Compound  Symmetry  Theory  Result
ordered IrTeBr0.5Cl0.5  Pmm2  HSE06  calculated least direct gap 0.28 eV; calculated band gap with spin-orbit coupling 0.36 eV; calculated least direct gap with spin-orbit coupling 0.42 eV
SnGaNb4C2  P-6m2  r2SCAN  bulk modulus 178 GPa
YNaRb2Cl6  P21/c  HSE06  calculated least direct gap 6.75 eV; calculated band gap with spin-orbit coupling 6.73 eV
Th2Zn17-type Al2Fe15Sm2  R-3m  r2SCAN  mean Bader charge (Sm) 1.45 e; mean Bader charge (Fe) -0.31 e; mean Bader charge (Al) 0.90 e
C14S4F8  P21/c  r²SCAN+rVV10  nearest neighbours (C–F) 1.33 Å; nearest neighbours (C–C) 1.34 Å; nearest neighbours (C–S) 1.75 Å
Sc2Au3Zn  P-3m1  r2SCAN  formation energy -0.71 eV per atom
K4Ce3DyS8  R-3m  r²SCAN+rVV10  net moment without the 4f moments of Dy 3 μB per formula unit; magnetisation without the 4f moments of Dy 0.080 T
Pt5MnSi  P4/mmm  r2SCAN  interband ε2 (0.5 eV) 46; interband ε2 (0.75 eV) 29; interband ε2 (1 eV) 24; interband ε2 (1.25 eV) 23; interband ε2 (1.5 eV) 24; interband ε2 (2 eV) 29